* BaSrIn2P2 (P-3m1): LDA (remark: without LO-TO splitting) maximum zone-center phonon frequency (no LO-TO splitting) 242 1/cm
* Ru2Ge (P-62m): HSE06 (remark: without LO-TO splitting) maximum zone-center phonon frequency (no LO-TO splitting) 342 1/cm
* Ti₂MnRh₂CuGa₂ (P4̄m2, No. 115): HSE06 (remark: without LO-TO splitting) maximum zone-center phonon frequency (no LO-TO splitting) 315 1/cm
* TaCo6Ti5 (Cmmm): PET-OMat-S (machine-learned potential) (remark: without LO-TO splitting) maximum zone-center phonon frequency (no LO-TO splitting) 304 1/cm
* Hf2TaZrS8 (P3m1): rVV10 (remark: without LO-TO splitting) maximum zone-center phonon frequency (no LO-TO splitting) 345 1/cm
* MgZnSe₂ (P6̄m2, No. 187), uniaxial strain ε = +3% along [0001]: LDA (remark: without LO-TO splitting) maximum zone-center phonon frequency (no LO-TO splitting) 338 1/cm
* Nb₂NiAl₃ (R3̄m, No. 166): HSE06 (remark: without LO-TO splitting) maximum zone-center phonon frequency (no LO-TO splitting) 537 1/cm
* Rb₃K₂LiSb₂ (R3̄m, No. 166): PET-OMAD-S (machine-learned potential) (remark: without LO-TO splitting) maximum zone-center phonon frequency (no LO-TO splitting) 444 1/cm